formula	space group	system	functional	remark	result	lab value
α-BeSO4	-	V_Be (q = 0), supercell size: 30 atoms	PBEsol+D3	-	total magnetic moment per cell 2 Bohr magnetons; largest local magnetic moment (spin contribution) 0.317 Bohr magnetons	-
CsRb3Cl3I	Pm-3m	Se_I, 1 out of 4	RPBE	-	total magnetic moment per cell 1 Bohr magnetons; largest local magnetic moment (spin contribution) 0.821 Bohr magnetons	-
SnSi2O6	C2/c	neutral Sn vacancy, 36-atom cell	GGA-PBEsol	doubtful	largest local magnetic moment (spin contribution) 0.801 Bohr magnetons	-
Ti5Ge3	P6_3/mcm	V_Ge (q = 0), Ge-rich environment, 32 atoms per supercell	MACE-MPA-0 (machine-learned potential)	-	E_f 3.7 eV	-
MoWS2Se2	P3m1	Nb_W, 1 out of 4	PBE+D3(BJ)	-	a 3.238 angstrom; lattice parameter c 12.32 angstrom; mean distance between the dopant and its 6 nearest neighbours 2.499 angstrom; volume change per atom 0.447 %	-
(111) NiW3 surface	Pm-3m	t_film = 11.2 Å	GGA-PBEsol	-	surface formation energy 3.1 J/m²	-
Ru2WNb2Ta	P4mm	-	r2SCAN meta-GGA	-	electronic density of states near the Fermi level (within about 0.4 eV) 0.838 states/eV per atom	-
LiAgCl2	R-3m	neutral Cl vacancy, 28-atom cell	GGA-PBEsol	-	average displacement of first-nearest-neighbor atoms away from the defect site -0.272 angstrom; maximum host-atom displacement 0.780 angstrom	-
(11-20) wurtzite InSb surface	-	t_film = 11.7 Å	PBE+D3	-	electron affinity (EA) 3.9 eV	InSb (zincblende, F-43m): electron affinity 4.59 eV (298 K)
LaFePtSi2	I-4m2	-	MACE-MPA-0 (machine-learned potential)	-	heat of formation -0.9 eV atom⁻¹	-
(100) FeTeSe surface	Pmn2_1	t_film = 7.5 Å	PET-OMAD-S (machine-learned potential)	-	surface formation energy 1.1 J/m²	-
SnGe2N4	Imma	-	HSE06@PBE	-	calculated band gap 1.9 eV	-